r2SCAN+rVV10 predicts that the reaction Si-H* + MoF6 → Si-F* + MoHF5 on β-Si3N4(0001) with 6.0 Si-H and 6.0 NH per nm² (1.50 nm² cell) has a d<sub>TS</sub>(Si–F) of the bond formed in the reaction of 1.93 Å, a d<sub>TS</sub>(Mo–H) of the bond formed in the reaction of 1.84 Å, a d<sub>TS</sub>(Si–H) of the bond cleaved in the reaction of 1.78 Å, a d<sub>TS</sub>(Mo–F) of the bond cleaved in the reaction of 2.05 Å, a lower limit of the transition-state imaginary frequency of 128 cm-1 and a ZPE correction to the transition-state energy, relative to the separated reactants of 0.00 eV.